DFT results

Q: What does LDA give for a (001) superlattice of perovskite CaTiO3 and CaZrO3 (1 and 1 cation planes in turn, stress-free) (remark: not checked against measurements)?
A: The energy of formation from the perovskites, 0.5 CaTiO<sub>3</sub> + 0.5 CaZrO<sub>3</sub> is 76.8 meV per formula unit.